Calculated properties

crystal & symmetry & case & method & distance from Y to its farthest first-shell neighbor [Å] & avg. transverse strain εT [%] \\
\hline
Al₆ScY₂Zn₆ & Fmmm & uniaxial [001] strain of -2.4% & DFT (r2SCAN) & 3.416 & 0.491 \\